tetragonal SrLiSeF [P4/nmm]
functional: HSE06
volume: 19.1 Å3/atom